Computed values

rev-vdW-DF2 predicts that the band of the C-C stretch of CH3 bonded to C (mixed with the rock of CH3 bonded to C; O-C stretch of CH bonded to two C and O; the lower in wavenumber of 2 such; one mode per cell) at the reacting site after the step AlMe2(OiPr) → AlMe(OiPr)* + Me* on clean Mo(110) surface (computational cell 1.1 nm² in area) (remark: such values missed their lab check in r2SCAN+rVV10; the product may have lower forms) has a harmonic wavenumber of 891 cm-1. r²SCAN gives the Au_Al defect in alpha-aluminum oxide in R-3c (μ_tot(q = +2) = 0 μB, μ_tot(q = +1) = 1 μB) (remark: such energies were too low in their lab check) a vertical emission energy if radiative (electron capture at charge +2) of 4.69 eV, a vertical photoionization energy (electron release from charge +1) of 7.08 eV, a vertical emission energy if radiative (hole capture at charge +1) of 0.07 eV and a vertical photoionization energy (hole release from charge +2) of 2.46 eV. finite-field PBEsol gives those unreacted N-H bonds that were held in place (11 per cell) around the step N-H* + MoF6 → N-MoF5* + HF on (0001) face of beta-Si3N4 carrying 6.0 NH2 sites and 6.0 NH sites per nm² (computational cell 1.5 nm² in area) (remark: not checked against measurements; other bonds also changed, which the equation doesn't show; each bond is taken as a local mode) a summed infrared intensity of their stretches (before the step, field normal to the surface) of 151 km/mol. r²SCAN predicts that the N_O–Al_La complex in hexagonal lanthana (Q = -1, O site with 4 nearest neighbours, C1 (near-Cs) symmetry) has a bond length N-Al (at the defect) of 1.863 Å, a mean distance from Al to 3 O neighbours (for the defect's Al) of 1.825 Å and a net spin moment of 0 μB. r²SCAN ΔSCF on r²SCAN+rVV10 geometries predicts that an N atom (bonded to 2 C and Hf, and to Ru of the surface; one of 3 alike) of intact adsorbed HfCp(NMe2)3 on clean Ru(0001) surface (adsorbed at a surface density of 0.99 × 10¹⁴ per cm²) (remark: not checked against measurements) has a core-level N 1s binding-energy shift (relative to N bonded to 2 C and Hf in gaseous HfCp(NMe2)3, a mean over 3 such atoms, after adding the adsorbate-free surface's work function) of 1.13 eV, an initial-state part of the N 1s shift (relative to N bonded to 2 C and Hf in gaseous HfCp(NMe2)3, a mean over 3 such atoms, after adding the adsorbate-free surface's work function) of 3.40 eV and a final-state (screening) part of the N 1s shift (relative to N bonded to 2 C and Hf in gaseous HfCp(NMe2)3, a mean over 3 such atoms, after adding the adsorbate-free surface's work function) of -2.27 eV. ωB97M-V/SMD//B3LYP-D4 gives the fourth transition state in the aqueous cleavage of the Si-N bond of Si(OSiH3)(NH2)2-NHSiH3 (a cluster model of silicon oxynitride) by water (helped by NH3) (3 further explicit waters, etchant at 1 mol/L, associative path; at this point: H transfer) a Si-N Wiberg bond order (bond to the leaving group) of 0.51, an intrinsic atomic orbital charge on the central Si of 1.77 e and an intrinsic atomic orbital charge on the leaving N of -1.03 e. HSE gives the N_O–F_O complex in ordered Hf0.5Zr0.5O2 in Pc (polar orthorhombic phase, Hf and Zr in alternate (001) planes, charge -1, spin 1/2, on the O site with 1 Hf and 2 Zr at a mean 2.11 Å and the O site with 2 Hf and 2 Zr at a mean 2.19 Å, about C1 symmetry, nucleus: Hf with 7 O at 2.05 to 2.26 Å, 3.24 Å from the atom with the most spin) (remark: hardly checked against measurements for such a metal; the isotropic part lacks core polarization) a principal ¹⁷⁷Hf hyperfine value (smallest in size) of -2.61 MHz, a principal ¹⁷⁷Hf hyperfine value (middle in size) of -9.78 MHz and a principal ¹⁷⁷Hf hyperfine value (largest in size) of -11.8 MHz. r²SCAN+rVV10 on rev-vdW-DF2 geometries predicts that an ordered monolayer of the carboxylic acid C13H23F3O2 (R-COOH → RCOO* + ½ H2, R = 12,12,12-trifluorododecyl) on bare Ni(111) surface (1-molecule cell, 3.85 molecules/nm²) (remark: not checked against measurements) has a reaction energy per molecule (from the uncoated surface and the gas, negative if favourable) of -2.15 eV and a work function of the uncoated surface of 5.00 eV. rev-vdW-DF2 gives the reaction RuCl4* + H* → RuCl3* + HCl* on Ru/Si-terminated CsCl-type RuSi(110) precovered with 12.3 H per nm² (slab area 0.97 × 10⁻¹⁴ cm² per cell) a Ru-Cl distance in the transition state (breaking bond) of 2.53 Å, a Cl-H distance in the transition state (forming bond) of 1.52 Å, a magnitude of the transition state's imaginary frequency (rigid slab) of 450 cm-1, a net Bader charge on the adsorbate in the transition state of -1.18 e and a zero-point correction to the forward barrier of -0.09 eV. one-shot HSE06 on r²SCAN+rVV10 orbitals and geometries gives an unsupported 6-cation-layer (100) slab cleaved from ferroelectric o-Hf0.5Zr0.5O2 (Pca21) (polar axis c, Hf and Zr in alternating planes, 1×2 cell, bare, doped with 2 Ga for Hf and 1 O vacancy per 51 Å² cell, dopants in the second cation layer at the face with the lower vacuum level before doping) (remark: not checked against measurements; the doped film is only metastable) a solution energy (taking up β-Ga2O3 and giving off monoclinic HfO2) of 0.461 eV per Ga. transition-state theory on r²SCAN+rVV10 predicts that a single Mn adatom on the Os(0001) surface (remark: this method missed its lab check on barriers) has a rate per path of hopping in the easiest direction (25 °C) of 1e+09 s⁻¹, a rate per path of hopping in the easiest direction (100 °C) of 4.9e+09 s⁻¹, a rate per path of hopping in the easiest direction (250 °C) of 2.9e+10 s⁻¹ and a rate per path of hopping in the easiest direction (400 °C) of 7.9e+10 s⁻¹. r²SCAN+rVV10 predicts that the etch step CH2F2(g) → CH2F (on 1 O) + F (on 2 Ga), with the surface's O-Ga formed (CH2F2 breaking its C-F bond) on pristine β-Ga2O3(010) (simulation box with 1.37 nm² in-plane area) (remark: the surface is metastable, as it has a lower form) has a highest occupied level of the slab (before the step, relative to vacuum) of -6.44 eV, a lowest unoccupied level of the slab (before the step, relative to vacuum) of -4.57 eV and a change in the cell's outward dipole (at the transition state, from the surface before the step) of 0.03 e Å. ωB97M-V/SMD//B3LYP-D4 predicts that the transition state in the aqueous cleavage of the Si-H bond of SiH3-H by water (helped by H3PO4) (3 further explicit waters, etchant at 1 mol/L, direct path with no adduct; at this point: Si-O forms, Si-H breaks and 4 H transfers) has a Si-H Wiberg bond order (bond to the leaving group) of 0.41, an intrinsic atomic orbital charge on the central Si of 0.81 e, an intrinsic atomic orbital charge on the leaving H of -0.22 e and a Si-O Wiberg bond order (forming bond) of 0.38. HSE predicts that the N_O–N_O complex in m-zirconium dioxide (charge +2, spin 1, on the O site with 3 Zr at a mean 2.09 Å and the O site with 3 Zr at a mean 2.09 Å, about C1 symmetry, nucleus: N with 1 N at 1.26 Å and 3 Zr at 2.29 to 2.38 Å, part of the defect, 1.26 Å from the atom with the most spin) (remark: the ground state is unsure) has an isotropic ¹⁴N hyperfine coupling a of 9.15 MHz, an axial ¹⁴N hyperfine coupling b (A∥ = a + 2b) of -9.58 MHz, a quadrupole coupling eQVzz/h of ¹⁴N of -1.50 MHz, a field-gradient asymmetry η of 0.16, a net spin on the atom (in its Voronoi cell) of 0.735 electrons and a net s spin on the atom (in its PAW sphere) of 0.015 electrons. RPBE predicts that Ru on the Si sublattice at the Σ5 (310)[001] symmetric tilt GB of CoSi2 with the fluorite structure (areal solute density 1/0.89 nm⁻²) (remark: not checked against measurements; the solute relaxes over 1 Å off that site) has a segregation energy from a substitutional site in bulk CoSi2 (negative if bound) (most stable site) of -1.20 eV. RPBE on r²SCAN geometries gives Li diffusion by exchange with a vacancy in OsAl in Pm-3m (substituting for Al, as a complex with a vacant Al site) (remark: the same calculation in r2SCAN missed its lab check; a lower, disordered structure isn't counted; a lower path may be missing) an activation energy of diffusion at a fixed vacancy concentration of 2.82 eV.